Computed values

DFT-PBE predicts that a neutral missing Fe atom in B2 Fe1 Ni1 (Pmn21) (32-atom cell, μ_i = μ_i(pure element)) has a defect formation enthalpy ΔH_f of 1.6 eV.
PET-MAD-S 1.6 (machine-learned potential) gives a neutral Hf vacancy (site 1 of 2) in HfTaN2 (Amm2) (36-atom cell, from the pure elements) a defect formation enthalpy ΔH_f of 2.7 eV.
DFT-r2SCAN predicts that a neutral missing P atom in Al2 In2 N3 P1 (Cm) (32-atom cell, μ_i = μ_i(pure element)) has a defect formation enthalpy ΔH_f of 2.6 eV.
PET-OMat-S (machine-learned potential) gives a neutral Al vacancy (site 2 of 3) in InAl3N4 (Cm) (32-atom cell, from the pure elements) a defect formation enthalpy ΔH_f of 8.4 eV.
vdW-DF-C09 predicts that a neutral Ge-on-Ni antisite in RuNiGe4 (R-3m) (24-atom cell, from the pure elements) (remark: doubtful: it includes the strain energy of another functional's geometry) has a defect formation enthalpy ΔH_f of 1.6 eV.
DFT-PBEsol gives a neutral missing Li atom in ordered Na0.5Li0.5Ta0.5Nb0.5O3 (R3) (40-atom cell, μ_i = μ_i(pure element)) a defect formation enthalpy ΔH_f of 5.5 eV.
DFT-PBEsol gives a neutral missing Zr atom (next to 3 C and 3 N) in C1 N1 Zr2 (P-3m1) (36-atom cell, μ_i = μ_i(pure element)) (remark: doubtful: it includes the strain energy of another functional's geometry) a defect formation enthalpy ΔH_f of 6.5 eV.
r2SCAN+rVV10 gives a neutral Zn vacancy (site 3 of 3) in MgCd3Zn4O8 (Cm) (32-atom cell, from the pure elements) (remark: doubtful: it includes the strain energy of another functional's geometry) a defect formation enthalpy ΔH_f of 6.3 eV.